Computed values

Within r2SCAN, hafnium disilicide in Cmcm, No. 63 (C49 (axes c < a < b), (010)-plane shear along [001], relaxed shear with all other stresses zero) is found to have a distance between the Hf-Si neighbours that the load stretches most (at 17.5% shear strain) of 3.185 Å, a distance between the Hf-Si neighbours that the load stretches most (at 19.2% shear strain) of 3.288 Å and a distance between the Hf-Si neighbours that the load stretches most (at 21% shear strain) of 3.409 Å.
Within HSE06, a tantalum-for-aluminum substitution (Ta_Al) in α-alumina in R-3c, No. 167 (charge 0, spin 1, about C3 symmetry, nucleus: Al with 6 O at 1.81 to 1.99 Å, 3.25 Å from the atom with the most spin, mean of 3 alike) (remark: the isotropic part lacks core polarization) is found to have an isotropic ²⁷Al hyperfine coupling a of 9.07 MHz and an axial ²⁷Al hyperfine coupling b (A∥ = a + 2b) of 0.65 MHz.
the reaction IrF6* → IrF5* + F* on Al/Ir-terminated IrAl(110) precovered with 7.8 H per nm² (1.02 nm² cell) was studied in harmonic transition-state theory on r2SCAN+rVV10//rev-vdW-DF2 (remark: the same calculation in rev-vdW-DF2 missed its lab check on clean surfaces' barriers; the layer rearranges into a higher form than its reference, and a lower one may exist; may be too fast, as any rise to the separated fragments isn't counted), where its log10 of the reaction probability per collision from the gas (300 °C, if the layer doesn't block it) equals 0.0.
Within PBEsol, the band of the antisymmetric Mo-O stretch of O bonded to three Mo (the lower in wavenumber of 2 such; one mode per cell) at the reacting site after the step OH* → O* + H* (earlier: OH is adsorbed alone) on bare (110)-oriented Mo (A_cell = 1.1 nm²) (remark: the product may have lower forms) is found to have a mean length of the stretching bonds of 2.045 Å.
A vacancy on the arsenic sublattice (V_As) in zinc-blende aluminum arsenide in F-43m, No. 216 (spin magnetic moments of 0 and 1 μB in charge states +3 and +2, respectively) was studied in HISS (remark: one charge is never the lowest (negative U); such values missed their lab check), where its emission width at 0 K (electron capture at charge +3) equals 0.17 eV.
A titanium interstitial defect (Ti_i) in ordered In0.5Al0.5P in P-4m2, No. 115 was studied in r2SCAN with HSE06 band edges (remark: a lower state may be missing; a charge may not be stable), where its zero phonon line (electron capture at charge +2) equals 1.41 eV, its relaxation energy (electron capture at charge +2) equals 0.63 eV and its emission width at 300 K (electron capture at charge +2) equals 0.43 eV.
SiH2I2* dissociation into SiHI2* and H* on the Si-terminated (112) surface of tetragonal WSi2 with 8.0 preadsorbed Cl atoms per nm² (lateral cell area: 1.24 nm²) was studied in harmonic transition-state theory on r2SCAN+rVV10//rev-vdW-DF2 (remark: the same calculation in rev-vdW-DF2 missed its lab check on clean surfaces' barriers; the surface itself rearranges; the layer rearranges into a lower form than its reference; the layer has a lower arrangement that the search missed; counts from the reactant's rearranged layer; the top may be too high, as its layer is in a higher form than the reactant's; may include a further rebuilding of the surface; no saddle was found on the path), where its log10 of the forward rate constant in s⁻¹ (200 °C) equals -2.0, its log10 of the forward rate constant in s⁻¹ (300 °C) equals 0.8 and its log10 of the forward rate constant in s⁻¹ (400 °C) equals 2.8.
Within DD-PBE0 on HSE06 geometries, a silver–magnesium defect pair (Ag_Zn–Mg_Zn) in B4 zinc oxide (charge +1, spin 1, about C1 symmetry, nucleus: O with 3 Zn at 1.96 to 2.01 Å and 1 Ag at 2.08 Å, 2.08 Å from the atom with the most spin) is found to have an isotropic ¹⁷O hyperfine coupling a of -12.3 MHz, an axial ¹⁷O hyperfine coupling b (A∥ = a + 2b) of -14.5 MHz, a quadrupole coupling eQVzz/h of ¹⁷O of -2.84 MHz and a net spin on the atom (in its Voronoi cell) of 0.209 electrons.
The etch step (*O)SiF3 + CHF3(g) → *OCHF2 + SiF4(g) (CHF3 breaking the last Si-O back bond; once the site has reacted with 2 HF) on a-SiO2 with F at an areal density of 4.1 × 10¹⁴ cm⁻² (initial coordination shell of the reacting Si: 3 F at 1.56, 1.57 and 1.57 Å plus 1 O at 1.60 Å, scissile bond 1.60 Å, supercell area 1.45 nm²) was studied in r2SCAN+rVV10 (remark: one edge is a state of the slab's back; one patch of a glass that a learned potential made; one site of one small amorphous model; the surface is metastable, as it has a lower form), where its highest occupied level of the slab (before the step, relative to vacuum) equals -8.70 eV, its lowest unoccupied level of the slab (before the step, relative to vacuum) equals -2.14 eV and its highest occupied level of the slab (after the step, with any gaseous product gone, relative to vacuum) equals -8.53 eV.
Within r2SCAN+rVV10, a zero-bias (short-circuit) capacitor with Ni(001) contacts on both faces of a P42/nmc ZrO2(100) layer (8 cation planes thick, clamped to the polar phase's lattice, pseudocubic indices, fourfold axis in the plane along the polar phase's long axis, fcc Ni strained to fit the film, abrupt single-domain model, at the narrower of its two interfaces) (remark: not checked against measurements) is found to have a distance from the film's outermost cations to the electrode's first plane of 2.58 Å, a buckling of the electrode's first plane of 0.25 Å, a Bader charge of the nearer half of the electrode of 1.00 e/nm², a mean magnetic moment in the electrode's first plane of 0.73 μB, a mean Bader charge of the film's outermost O of -1.25 e and a greatest height of the film's O beyond its outermost cations of 1.08 Å.
Within PBEsol, Mo-site Zn in the (112)[1-10] symmetric tilt GB of MoSi2 (C11b) (1.22 at/nm² of solute) (remark: not checked against measurements) is found to have a segregation energy from the same sort of site in bulk MoSi2 (negative if bound) (most stable site) of -0.79 eV.
Substitutional niobium (Nb_C) in diamond (carbon) (q = -1, 2 unpaired spins) was studied in PBEsol (partly with r2SCAN force constants) + T-matrix (remark: not checked against measurements; leaves out scattering by the defect's spin or reorientation; from a small supercell, whose images affect the defect strongly), where its lowest resonant phonon-scattering frequency (sharp or broad, from the scattering phase shifts) equals 4.7 THz.
Within r2SCAN, Si_Mg-doped MgZnO2 (Pmc2_1, 3.12% of Mg sites, 6.6×10^20 cm^-3) (chemically ordered alloy, periodic neutral impurities, r2SCAN lattice of the undoped host, spin-orbit coupling neglected) (remark: the same calculation in HSE06 missed its lab check) is found to have a calculated change in the band gap (undoped host with as many electrons in jellium) of -0.030 eV, a rise of the absorption edge (undoped host with as many electrons in jellium) of 1.085 eV, an optical effective mass (undoped host with as many electrons in jellium) of 0.504 m_e and a unscreened plasma energy (undoped host with as many electrons in jellium) of 1.90 eV.
Within r2SCAN, a free-standing 0.22 nm thick (110) film of Ru2Al3 in I4/mmm (1 atomic layer) (remark: magnetic here, unlike the bulk, perhaps spuriously) is found to have a density of states at the Fermi level of 0.572 states/(eV atom).
A Si dangling bond (backed by three Si, a centre of the Pb family) near the interface of SiO2 on Si0.75Ge0.25(110) coherently strained to Si (0.9 Å into the Si0.75Ge0.25 from interface 1, total charge 0, reaction: Si-H + H2O → Si-OH + H2) was studied in HISS (remark: one path at one site in one model; not checked against measurements), where its energy of the initial state relative to the neutral passivated site alone and H2O in the gas equals 0.01 eV, its energy of the transition state relative to the neutral passivated site alone and H2O in the gas equals 1.70 eV and its energy of the final state relative to the neutral passivated site alone and H2O in the gas equals -0.33 eV.
Within r2SCAN+rVV10//rev-vdW-DF2, Al/Ru-terminated RuAl(110) with adsorbed CH2CH (remark: the same calculation in rev-vdW-DF2 missed its lab check; some starts fell apart, so it may be short-lived; the slab's lower magnetic state isn't used) is found to have a formation energy (against CH4(g) and H2(g)) of 1.56 eV.
P21/c-Hf0.5Zr0.5O2 (polar-phase (011) in-plane lattice, ε∥ = -3%, this phase in its lowest-energy epitaxial orientation, single quasirandom Hf16Zr16O64 supercell) was studied in HSE06 on r2SCAN+rVV10 geometries (remark: not checked against measurements), where its calculated band gap equals 5.6 eV.
Within rev-vdW-DF2, the band of the scissor of CH2 bonded to C and S (one mode per cell) at the reacting site after the step EtSH → SEt* + H* (EtSH dissociates at a bond to H) on bare (110)-oriented W (A_cell = 1.1 nm²) (remark: not checked against measurements; the product may have lower forms) is found to have an infrared intensity (per cell, field normal to the surface) of 0.6 km/mol.
Within rev-vdW-DF2, the band of the bend of OH bonded to Si (mixed with the Si-O stretch of OH bonded to Si; motion of the slab's own bonds; one mode per cell) at the reacting site after the step O-H* + HfCl4 → O-HfCl3* + HCl on Si(100)-(2×1):H,OH (one of each per dimer, OH at the same end of every dimer in a row) (A_cell = 1.2 nm²) (remark: the product may have lower forms) is found to have a harmonic wavenumber of 865 cm-1.
thermal ALD of Pt on Pt(111) from PtF6, then HCHO (doses: 10 Pa for 2 s then 100 Pa for 10 s, with 5 s purges) was studied in a mean-field microkinetic model on optB88-vdW//rev-vdW-DF2 (worse than guessing on published processes) (remark: this model missed its lab check; no growth of Pt, with solid PtF4 favoured; that may be false, as this functional puts deposition too far uphill; the outcome rests on a by-product's vapour pressure, which is very unsure), where its net Pt growth per cycle (100 °C) equals 0.00 atoms/nm².
the surface step BH2OC(CF3)(CHC(CF3)(O))* → BHOC(CF3)(CHC(CF3)(O))* + H* on the Ru(0001) surface was studied in harmonic transition-state theory on r2SCAN+rVV10//rev-vdW-DF2 (remark: the same calculation in rev-vdW-DF2 missed its lab check on barriers; a lower, chelated state may have been missed; DFT didn't follow the whole path), where its log10 of the forward rate constant in s⁻¹ (200 °C) equals 11.7, its log10 of the forward rate constant in s⁻¹ (300 °C) equals 11.9 and its log10 of the forward rate constant in s⁻¹ (400 °C) equals 12.0.
Within LC-ωPBE-D3(BJ)/SMD//B3LYP-D4, the aqueous cleavage of the Ti-O bond of Ti(OH)3-OTi(OH)3 (a cluster model of TiO2) by HBr (3 further explicit waters, etchant at 1 mol/L, its parts already together, a path on which the metal first binds the new group) (remark: this method missed its lab check; the change with temperature is unreliable; rough, as its top isn't a saddle; the metal has fewer neighbors than in many solids, so may react far more easily than its film; the metal may hold too few waters; ωB97M-V's barriers on metals are below measured ones; forms with a further bridge, which can be much lower, were left out) is found to have a log10 of the Eyring rate per bond in s⁻¹ (80 °C, 1 mol/L of preassociated etchant) of 6.2.
Within r2SCAN, Ar trapped at a vacancy of Al in titanium aluminide in P4/mmm, No. 123 (4 Ti and 4 Al around the argon atom) (remark: run without spin, though r2SCAN would give the crystal moments) is found to have a vibrational energy ħω of Ar in the fixed host (lowest of three modes) of 23 meV, a vibrational energy ħω of Ar in the fixed host (middle of three modes) of 23 meV and a vibrational energy ħω of Ar in the fixed host (highest of three modes) of 23 meV.
the gas-phase abstraction Ir(acac)(cod) + CH3 → Ir(cyclo[CH2CH2CHCHCH2CHCHCH])(acac) + CH4 (acac: acetylacetonate, cod: 1,5-cyclooctadiene) was studied in transition-state theory with Eckart tunneling on ωB97M-V//ωB97X-D3(BJ) (remark: not checked against measurements), where its log10 of the reaction probability per collision (100 °C, high-pressure limit) equals -8.3, its log10 of the reaction probability per collision (200 °C, high-pressure limit) equals -7.6, its log10 of the reaction probability per collision (300 °C, high-pressure limit) equals -7.0 and its log10 of the reaction probability per collision (400 °C, high-pressure limit) equals -6.5.
Within transition-state theory on r2SCAN+rVV10, the reaction Si-CH3 + H2S → Si-SH + CH4 of one molecule with one Si-CH3 bond in organosilicate glass (SiCOH) with CH3/Si = 1/3 (Si30C10O55H30 model) (for one representative 1.84 Å Si–C bond, attacked Si coordinated by 3 O and 1 C, leaving C by 3 H and 1 Si, at 110°, 111° and 111° to the breaking bond) (remark: not checked against measurements; the glass is a bond-switching model; may be several orders of magnitude too high; the saddle has a second imaginary mode; no tunnelling or back reaction) is found to have a log10 of the rate constant in s⁻¹ (once the molecule is beside the bond, 25 °C) of -35.6 and a log10 of the rate per bond in s⁻¹ (in equilibrium with the gas at 1 bar, 25 °C) of -36.5.
Within r2SCAN+rVV10, ZnO (wurtzite), Be content 8.33% of cation sites (ε = -1% (biaxial), (0001) film, Zn44Be4O48 SQS supercell, collective wurtzite-to-wurtzite inversion via the layered-hexagonal geometry) is found to have a volume per cation site (at the transition state) of 21.68 Å³, a c/a ratio (at the transition state) of 1.607 and a calculated band gap (at the transition state) of 1.6 eV.
An In atom (neighbours O at 2.08, 2.10, 2.12, 2.18 and 2.23 Å; nearest metal Ga at 2.98 Å; 2.53 Å from the defect) at an O vacancy (charge +2; the missing O was bonded to 1 In, 1 Ga and 2 Zn; nearest metals Zn at 1.9 Å, Ga at 2.0 Å, Zn at 2.4 Å, In at 2.5 Å and Ga at 3.2 Å) in am-InGaZnO4 was studied in r2SCAN (remark: not checked against measurements; a learned potential made the glass; without the cell's charged background, about 0.2 eV higher per unit of positive charge; with the core hole its sign may differ), where its initial-state In 1s binding-energy shift (relative to its element's mean in the defect-free film) equals 0.15 eV and its initial-state In 1s binding-energy shift (relative to the same atom without the defect) equals 0.30 eV.
A surface In atom (bonded to 5 O; 1.5 Å below the adsorbate-free surface's top heavy atom) beside the adsorbed product of the step O-InMe2* + H2O → O-InMe(OH)* + CH4 (earlier: InMe3 binds at O-H and loses Me as CH4) on surface-hydroxylated bixbyite-structured In2O3(111) bearing 3.4 bridge-bonded OH per nm² (adsorption density 0.56 nm⁻²) was studied in r2SCAN ΔSCF on r2SCAN+rVV10 geometries (remark: its lab check passed, but had no case like this; its calibration, in a metal, may not carry over; the product may have lower forms), where its core-level In 3d5/2 binding energy (from the vacuum level of the adsorbate-free surface, calibrated to one measured line) equals 448.75 eV.
Within HSE06 on r2SCAN geometries, an In atom (with a share of the trapped electrons; neighbours O at 2.10, 2.12, 2.17 and 2.63 Å; nearest metal In at 2.95 Å; 3.96 Å from the defect) at interstitial H (charge -1; as a hydroxyl; nearest metals In at 2.5 Å, In at 2.7 Å, In at 2.8 Å, In at 3.2 Å and In at 3.3 Å) in amorphous In-Ga-Zn oxide (In:Ga:Zn = 4:1:1) (remark: such values missed their lab check, which had only other elements; a learned potential made the glass; metals trap two of the electrons, and in HSE06 such forms are almost never as stable as charge +1; includes a lasting rearrangement of the glass) is found to have a quadrupole coupling C_Q of ¹¹⁵In of 192 MHz and a field-gradient asymmetry η of 0.26.
Within r2SCAN, a vacancy of O next to interstitial H in HfO2 in Pca21 (charge -1, at a 4-fold site of O, C1 symmetry, local vibrational mode: the 2nd highest of 3) is found to have a share of the mode's kinetic energy (on the defect's H) of 0.98.
A Ga atom (bonded to 4 O at 1.83 to 1.87 Å) in amorphous oxide of In and Ga in the atomic ratio 2:1 (defect-free quenched configuration #8) was studied in r2SCAN with semicore states (remark: such values missed their lab check; a learned potential made the glass), where its quadrupole coupling C_Q of ⁷¹Ga equals 16.0 MHz.
zinc blende Zn0.67Mg0.33O with In on 4.17% of the cation sites and compensating vacancies on 2.08% of the cation sites (stress-free, one quasi-random Zn29Mg16In2O48 cell) was studied in LDA (remark: the same calculation in HSE06 missed its lab check), where its calculated band gap (counting any defect levels) equals 1.1 eV.